Calculated properties

| compound | symmetry | theory | result |
|---|---|---|---|
| C16H13Cl5CoN4 | P-1 | r2SCAN+rVV10 | average QTAIM charge of Co 1.16 e; average QTAIM charge of C 0.29 e; average QTAIM charge of N -1.33 e; average QTAIM charge of H 0.24 e; average QTAIM charge of Cl -0.71 e |
| RaPb$_5$Br$_{12}$ (radium lead bromide) | C2/m | r2SCAN+rVV10 | average QTAIM charge of Ra 1.59 e; average QTAIM charge of Pb 1.20 e; average QTAIM charge of Br -0.63 e |
| Y$_4$Ga$_2$O (yttrium gallium oxide) | I4/mmm | DFT-r2SCAN | average QTAIM charge of Y 1.56 e; average QTAIM charge of Ga -2.34 e; average QTAIM charge of O -1.55 e |
| CaLaFeCrO6 | Pc | r2SCAN+U | average QTAIM charge of Ca 1.61 e; average QTAIM charge of La 2.16 e; average QTAIM charge of Fe 1.92 e; average QTAIM charge of Cr 2.07 e; average QTAIM charge of O -1.29 e |